DFT results

Y₆Pd₂C in P2₁/c; r2SCAN; mean Bader basin volume (Y): 19.9 Å³; mean Bader basin volume (Pd): 40.2 Å³; mean Bader basin volume (C): 19.8 Å³